Computed values

When the metal atom (of those within 4 Å) whose 1s level changes most at interstitial H (charge +1) in amorphous InGaZnO4 is calculated with r²SCAN ΔSCF (remark: not checked against measurements; a learned potential made the glass; without the cell's charged background, about 0.2 eV higher per unit of positive charge; some sites aren't minima in HSE06; some sites include a lasting rearrangement of the glass), the core-level Zn 2p binding-energy shift (relative to its element's mean in the defect-free film, mean over 25 sites where that is Zn) is 0.11 eV, the core-level Zn 2p binding-energy shift (relative to its element's mean in the defect-free film, lowest of 25 sites where that is Zn) is -0.43 eV, the core-level Zn 2p binding-energy shift (relative to its element's mean in the defect-free film, highest of 25 sites where that is Zn) is 0.67 eV, the core-level Zn 2p binding-energy shift (relative to its element's mean in the defect-free film, mean over the 16 sites where it's bonded to 4 O) is 0.12 eV and the core-level Zn 2p binding-energy shift (relative to its element's mean in the defect-free film, mean over the 8 sites where it's bonded to 5 O) is 0.04 eV.